DFT results

| Crystal | Case | Functional | d_min(Ca–As), q = 0 [Å] | Ca off-site displacement, q = 0 [Å] |
|---|---|---|---|---|
| indium arsenide | Ca_In defect | HSE06 hybrid DFT | 2.78 | 0.60 |